{"formula": "Ta3W2Ru5", "sg": "P2/m", "xc": "GGA-PBE", "average volume per atom [Å³ per atom]": 16}
{"formula": "AlB3N4", "sg": "Pm, monoclinic", "case": "-2% [100] uniaxial strain", "xc": "HSE06@PBE", "computed minimum direct band gap [eV]": 5.043}
{"formula": "GaBNP", "sg": "P-6m2, hexagonal", "xc": "PBE+D3(BJ)", "unit-cell parameter a [Å]": 3.199, "lattice constant c [Å]": 6.715, "calculated density [g cm⁻³]": 3.502, "mean distance to the closest neighbouring atom [Å]": 1.847, "shortest center-to-vertex distance in the P coordination polyhedron [Å]": 1.847, "maximum distance from P to its first-shell neighbors [Å]": 1.847}
{"formula": "Hg3Mg2S4Se", "sg": "R3m, rhombohedral", "xc": "SevenNet-0 (machine-learned potential)", "average volume per atom [Å³ per atom]": 26}
{"formula": "Ta2NbN3", "sg": "Pmc21", "xc": "MACE-MPA-0 (machine-learned potential)", "average volume per atom [Å³ per atom]": 11}
{"formula": "VWSb2", "sg": "P-6m2, hexagonal", "xc": "GGA-PBEsol", "magnetic moment per atom [μB/atom]": 0.0}
{"formula": "W2VN3", "sg": "R32, rhombohedral", "case": "R32 configuration, 58% heteroatomic pairs", "xc": "DFT-LDA", "formation energy [eV per atom]": -1.0}
{"formula": "Au2GeS3", "sg": "Fdd2, orthorhombic", "xc": "DFT-LDA", "computed minimum direct band gap [eV]": 0.711}
{"formula": "Cu5Fe3", "sg": "P4mm, tetragonal", "xc": "GGA-PBEsol", "formation energy [eV per atom]": 0.1}
{"formula": "Fe2Mn3Ni3", "sg": "P-4m2", "case": "on the lattice of Fe2Pt3Ni3", "xc": "SCAN", "near-Fermi-level density of states (DOS, window half-width ≈ 0.2 eV) [states/eV per atom]": 0.721, "spin polarization near the Fermi level [%]": -51.34, "highest spin moment of any atom [Bohr magnetons]": 3.731}
{"formula": "Zn2GeSiN4", "sg": "Pc, monoclinic", "xc": "GGA-PBEsol", "average volume per atom [Å³ per atom]": 11}
{"formula": "Zn4CdMg3O8", "sg": "Pm, monoclinic", "xc": "GGA-PBE", "average volume per atom [Å³ per atom]": 13}
{"formula": "Cu2AgGe", "sg": "Pm, monoclinic", "xc": "r²SCAN", "Ge-site bond length averaged over the 12 nearest neighbours [Å]": 2.729}
{"formula": "pyrochlore Ti2Lu2O7", "case": "(001) biaxial strain, ε = -3%", "xc": "GGA-PBE", "ΔE vs. the undeformed cell [meV per atom]": 26.11, "mean in-plane normal stress in the tension-positive convention [GPa]": -12.48}
{"formula": "Ni7Co2Fe2Mn", "sg": "Pmmm, orthorhombic", "xc": "WC", "computed E_gap [eV]": 0.0}
{"formula": "GeSe", "case": "sheet", "xc": "GGA-PBE", "minimum optical phonon frequency ω_min at the Γ point (imaginary modes negative) [cm⁻¹]": 73.45}